{"compound": "the gas-phase dissociative ionization e⁻ + YBr → Y + Br⁺ + 2 e⁻", "method": "CCSD(T)//ωB97X-D3(BJ)", "remark": "not checked against measurements; includes a large, rough spin-orbit shift; an atom's spin-orbit lowering may be too small", "minimum energy thermochemically required for the reaction at 0 K [eV]": 16.26}
{"compound": "surface reaction H₂(ad) → 2 H(ad) on Mo(110) with coadsorbed cyclopentadienyl at 2.3 nm⁻²", "system": "surface cell area 1.75 nm²", "method": "harmonic transition-state theory on r2SCAN+rVV10//rev-vdW-DF2", "remark": "the same calculation in rev-vdW-DF2 missed its lab check on clean surfaces' barriers", "log10 of the reverse rate coefficient in s⁻¹ per surface site at 300 °C, for unit coverages of the reacting species": 3.3, "log10(s_r) at 300 °C, with s_r the reactive sticking coefficient without blocking by the layer": 0.0}
{"compound": "a-InGaZnO₄", "system": "In atom (bonded to 6 O; 3.95 Å from the defect) at an O vacancy holding one H (charge -1; as H on metal; the missing O was bonded to 2 Ga and 1 Zn; nearest metals Zn at 1.6 Å, Ga at 1.8 Å, Ga at 1.9 Å, Zn at 3.2 Å and In at 3.3 Å)", "method": "r2SCAN", "remark": "not checked against measurements; a learned potential made the glass; it may ionize in a larger cell; metals trap two of the electrons, and in HSE06 such forms are almost never as stable as charge +1; without the cell's charged background, about 0.2 eV higher per unit of positive charge; with the core hole its sign may differ", "initial-state In 1s core-level binding energy shift relative to the In average in the defect-free film [eV]": 0.00, "In 1s binding energy shift without final-state effects, relative to the same atom in the absence of the defect [eV]": -0.02}
{"compound": "hydrolytic cleavage of the Ge–F bond of [GeF₄–F]⁻ by aqueous acid (H₃O⁺)", "system": "3 additional explicit H₂O, etchant at 1 mol L⁻¹, associative reaction path", "method": "ωB97M-V/SMD//B3LYP-D4", "remark": "this method missed its lab check", "effective activation Gibbs energy at 25 °C (maximum rise above the lowest preceding minimum, reactants included) [kJ mol⁻¹]": 57.2, "decadic logarithm of the Eyring–Polanyi rate per bond in s⁻¹ at 25 °C with etchant at 1 mol dm⁻³": 2.8, "log_10 of the per-bond second-order Eyring rate constant (M⁻¹ s⁻¹) at 25 °C in the dilute limit": 2.8}
{"compound": "O-covered Pt(111) (0.25 ML, fcc sites, 2×2)", "system": "surface Pt atom (bonded to O and 9 Pt; 1.1 Å below the surface's top heavy atom; one of 12 alike)", "method": "PBEsol ΔSCF on r2SCAN+rVV10 geometries", "binding energy of the Pt 4f7/2 photoemission line (zero at the Fermi level, calibrated using one measured line) [eV]": 71.35, "Pt 4f7/2 binding energy shift relative to the substrate peak [eV]": 0.29}
{"compound": "amorphous gallium-zinc oxide (2:1 Ga:Zn)", "system": "Zn atom (neighbours O at 1.95, 2.02, 2.06 and 2.08 Å; H at 1.74 Å; nearest metal Ga at 2.79 Å; 1.74 Å from the defect) at interstitial H (charge 0; as H on metal; nearest metals Zn at 1.7 Å, Zn at 1.8 Å, Zn at 2.1 Å, Ga at 3.3 Å and Ga at 3.5 Å)", "method": "r2SCAN", "remark": "a learned potential made the glass; this form is never the stable one in HSE06", "spin-up minus spin-down s-electron count in the atomic PAW sphere [electrons]": -0.013, "p component of the local spin magnetization in the PAW sphere [electrons]": -0.005, "d contribution to the atomic spin moment inside the PAW sphere [electrons]": 0.081}
{"compound": "gas-phase dissociative ionization e⁻ + SiCl3(NHtBu) → SiCl3 + NHtBu⁺ (rearranged) + 2 e⁻", "method": "B2GP-PLYP-D3(BJ)//ωB97X-D3(BJ)", "remark": "not checked against measurements", "minimum energy thermochemically required for the reaction at 0 K [eV]": 9.39}
{"compound": "a regular O atom near the interface of amorphous HfO2 on amorphous InGaZn4O7", "system": "5.5 Å into the amorphous HfO2 from interface 2, total charge +1, reaction: among the atoms of O-H, a step that breaks O-H, O-Hf, Hf-H and Hf-O and forms Ga-O, O-Hf, O-Hf, Hf-O, Hf-O, Hf-O and O-H", "method": "r2SCAN", "remark": "one path at one site in one model; not checked against measurements", "energy of the final state relative to the initial state [eV]": -1.32}